Simulation summary

H_i point defect near the interface of a-La$_{2}$O$_{3}$ on a-SiO$_{2}$ (4.0 Å into the amorphous La2O3 from interface 1, bonded to 1 O at charge +2, bonded to 2 La at charge -1) was studied in HSE06 (remark: one site in one model; a metastable level; the glass itself may hold the carrier; the H stays a proton, with its electrons on the stack's own atoms; a charge may be bound only by the small cell; this method missed its lab check), where its vertical CTL (0 → +1) referenced to the VBM of a-La$_{2}$O$_{3}$ equals 2.97 eV, its E(q = +1, geometry of q = 0) − E(q = +1, relaxed geometry) equals 1.15 eV and its mass-weighted structural difference between the equilibrium geometries in charge states +1 and 0 equals 5.1 amu^½ Å.